Formula & Symmetry & System & Theory & Remark & Result \\
\hline
cubic GaSb & F$\bar{4}$3m, no. 216 & Te_Sb substitutional defect at a 30° Shockley partial with Sb core, Burgers vector 1/6⟨112⟩, line along ⟨110⟩, glide plane (111), core structure: glide set, with its core atoms paired along the line, one defect per 17.3 Å of line & dielectric-dependent r2SCAN hybrid on r2SCAN geometries & the same calculation in r2SCAN missed its lab check in Si; includes the potential of a charged line, which depends on the cell; an electronic state is unsure & binding energy to the dislocation (positive = attractive) for a mid-gap Fermi level, charge state -1 at the core and +1 in the bulk 0.45 eV \\
bare Cu(111) surface & - & surface Cu atom (bonded to 9 Cu, and to Cl of the adsorbate; 0.2 Å above the adsorbate-free surface's top heavy atom; one of 3 alike) beside intact adsorbed InCl3, adsorbed at a surface density of 1.14 × 10¹⁴ per cm² & r2SCAN on r2SCAN+rVV10 geometries & at best metastable, as a reacted form is lower & ground-state QTAIM charge of Cu 0.14 e; Bader atomic charge q(Cu) in the core-hole final state, hole charge counted 0.64 e \\
monoclinic ZrO$_{2}$ & P2$_{1}$/c, no. 14 & Sc$_{Zr}$-Vac$_{O}$ complex, +2 charge state, spin-1/2, at the O site with 3 Zr neighbors at an average distance of 2.09 Å, near-C1 symmetry & r2SCAN on HSE06 geometries & - & total spin-up minus spin-down population of the O atoms 1.04 electrons; total spin-up minus spin-down population of the Sc atoms -0.01 electrons; total spin-up minus spin-down population of the Zr atoms -0.03 electrons \\
the reaction H2* → 2 H* on Al-terminated Al3Ti(110) precovered with 17.1 Al per nm² & - & 1.4 nm² cell & rev-vdW-DF2 & this method missed its lab check on clean surfaces' barriers; DFT didn't follow the whole path; the clean surface's value is doubtful; it binds differently on the clean surface & E$_{TS}$(covered) − E$_{TS}$(clean), both relative to the gas phase 0.55 eV \\